Calculated properties

We ran LDA on the (100) face of tetragonal Li$_{2}$BaSiTe$_{4}$ (#121) (3.7 Å thick) and found that its electron affinity is 3.93 eV.
When the (100) face of orthorhombic CaMgGe (#62) (18.5 Å thick) is calculated with HSE03+SOC, the electron affinity is 1.89 eV.
When the (11$\bar{2}$0) face of trigonal ZnBi$_{2}$O$_{6}$ (#162) (8.2 Å thick) is calculated with HSE06, the electron affinity is 6.69 eV.
When the (11$\bar{2}$0) face of rhombohedral SrLaAsS (#160) (4.3 Å thick) is calculated with SCAN+rVV10, the electron affinity is 2.16 eV.
When the (11$\bar{2}$0) face of hexagonal MgCuAs (#186) (8.2 Å thick) is calculated with mTASK, the electron affinity is 2.75 eV.
When the (110) surface of GaAsO4 (C2221) (5.0 Å film) is calculated with PBEsol+D3(BJ), the electron affinity is 4.53 eV.
We ran r²SCAN on the (010) face of monoclinic ordered LiBr$_{0.5}$I$_{0.5}$ (#8) (4.3 Å thick) and found that its electron affinity is 1.69 eV.
When the (100) face of trirutile ZnTa$_{2}$O$_{6}$ (9.5 Å thick) is calculated with vdW-DF3-opt2, the electron affinity is 4.56 eV.
We ran TASK on a two-dimensional (2D) nanosheet of monoclinic Bi$_{2}$STeI$_{2}$ (#6) (thickness 1 layer) (remark: doubtful) and found that its electron affinity is 4.11 eV.
When a two-dimensional (2D) nanosheet of monoclinic NaH$_{2}$I (#11) (3 ML) is calculated with r²SCAN, the electron affinity is 1.02 eV.
We ran r²SCAN on the (11$\bar{2}$0) face of trigonal RbMgIrCl$_{6}$ (#149) (6.3 Å thick) and found that its electron affinity is 5.39 eV.
When the (010) face of monoclinic AuAsTe$_{4}$ (#12) (6.3 Å thick) is calculated with HSE06 (remark: doubtful: this k-mesh is coarse for a metal), the electron affinity is 4.93 eV.
We ran LDA on the (100) surface of NaAuO2 (Cmcm) (5.4 Å film) and found that its electron affinity is 4.52 eV.
We ran GGA-PBEsol on the (100) face of orthorhombic V$_{2}$O$_{5}$ (#59) (8.8 Å thick) and found that its electron affinity is 5.74 eV. As measured, V2O5 (Pmmn) has an electron affinity of 6.46 eV.
We ran HSE06 on the (010) face of monoclinic MgLa$_{2}$IrO$_{6}$ (#14) (5.6 Å thick) and found that its electron affinity is 3.63 eV.
When the (111) face of cubic Sc$_{2}$CrH$_{6}$ (#225) (3.7 Å thick) is calculated with r²SCAN+rVV10, the electron affinity is 2.30 eV.
When the (10$\bar{1}$0) face of rhombohedral Na$_{3}$LaCl$_{6}$ (#148) (8.1 Å thick) is calculated with mBEEF, the electron affinity is 3.63 eV.
When the (010) face of monoclinic YHOS (#11) (5.8 Å thick) is calculated with HISS, the electron affinity is 1.68 eV.
We ran r²SCAN+D3(BJ)-ATM on the (100) face of orthorhombic ZnAlNO (#29) (13.7 Å thick) and found that its electron affinity is 3.48 eV.
When the (010) face of orthorhombic Pb$_{2}$SnS$_{3}$ (#59) (18.6 Å thick) is calculated with GGA-PBEsol, the electron affinity is 3.28 eV.
We ran HSE06 on the (010) face of monoclinic B$_{3}$PAsSb (#8) (3.4 Å thick) and found that its electron affinity is 3.93 eV.
We ran r²SCAN on the (10$\bar{1}$0) face of hexagonal MgS (#186) (6.9 Å thick) and found that its electron affinity is 3.54 eV.
When the (11$\bar{2}$0) face of rhombohedral Ca$_{2}$LaBiO$_{6}$ (#148) (6.0 Å thick) is calculated with r²SCAN, the electron affinity is 4.05 eV.
We ran r²SCAN+D3(BJ)-ATM+SOC on the (10$\bar{1}$0) face of hexagonal La$_{2}$PtAs$_{2}$ (#194) (3.8 Å thick) and found that its electron affinity is 2.69 eV.
We ran r²SCAN+SOC on a two-dimensional (2D) nanosheet of In$_{2}$S$_{2}$Se and found that its electron affinity is 5.81 eV.
We ran HSE06 on the (100) surface of PdTl2Br2Cl4 (I4/mmm) (13.9 Å film) and found that its electron affinity is 6.01 eV.
We ran HISS on Cd$_{Ga}$ in a sheet of GaSF (1/12 substitution) and found that its electron affinity is 8.76 eV.
When the (110) face of cubic Cs$_{2}$LuAgF$_{6}$ (#225) (6.4 Å thick) is calculated with WC, the electron affinity is 2.98 eV.
When the (100) surface of Ba4PI5 (C2/m) (10.1 Å film) is calculated with HSE06, the electron affinity is 2.57 eV.
When the (001) surface of cotunnite PbCl2 (Pnma) (10.0 Å film) is calculated with TPSS, the electron affinity is 4.15 eV.
We ran HSE06 on the (100) face of monoclinic ordered RbCl$_{0.8}$I$_{0.2}$ (#12) (20.5 Å thick) and found that its electron affinity is 0.90 eV.
We ran sX-LDA on the (110) face of tetragonal Al$_{2}$SbBi (#122) (13.3 Å thick) and found that its electron affinity is 4.11 eV.